Simulation summary

TcNa2I6 in R-3, #148
functional: vdW-DF3-opt1
volume: 33.2 Å³ per atom

palladium diselenide in Pa-3, #205
functional: r2SCAN
formation energy: -0.29 eV per atom

Nb5Ta4 in I4/mmm, #139, (100)-oriented surface, t_film = 14.7 Å
functional: r2SCAN
surface energy: 2.57 J/m²

Co2CdMgLi4N4 in Pm, #6
functional: HSE06
remark: not the ground state
formation energy: -0.29 eV per atom

Sr2Au6Ge3 in P31m
functional: r2SCAN
lattice constant a: 7.828 Å
lattice constant c: 4.525 Å

chromium diarsenide in Pnn2, #34, neutral interstitial hydrogen (H_i), simulation box of 36 atoms
functional: r2SCAN
remark: doubtful: the moment doesn't fit the electron count, so bands are partly filled on this k-mesh
net spin moment of the cell: 0.537 μB
largest spin moment on one atom: 2.659 μB

LaFe2Si in R3m
functional: HSE06
remark: doubtful: it includes the strain energy of another functional's geometry
formation energy: -0.08 eV per atom

Fe2MnGe in F-43m, #216, (110)-oriented surface, t_film = 4.0 Å
functional: PBEsol
mean distance to the nearest neighbour: 2.389 Å
distance between the film's outermost nuclei: 2.605 Å
shortest distance between two atoms: 2.349 Å

Sn2Ge2RuP4 in P1, #1
functional: PBEsol0
remark: doubtful: it includes the strain energy of another functional's geometry
energy of mixing from Ge4RuP4 and Sn4RuP4 in the P1 structure: 36.74 meV/atom

AlFeLa2O6 in I4/m, #87, neutral vacant aluminum site (Va_Al), simulation box of 40 atoms
functional: OFR2
remark: not the ground state
net spin moment of the cell: 9 μB
largest spin moment on one atom: 1.937 μB

Fe5Cr4 in I4/mmm, #139, vanadium incorporated on the chromium sublattice, substituted fraction x = 1/12
functional: r²SCAN+rVV10
remark: doubtful: the cells may be in different spin or electronic states, so their differences needn't come from the stated change
substitution energy: -1.11 eV

CoSb2O3Br2, Pb substituting for Sb in a sheet, 25% Pb
functional: r²SCAN+rVV10
remark: not the ground state
net spin moment of the cell: 7 μB
largest spin moment on one atom: 2.772 μB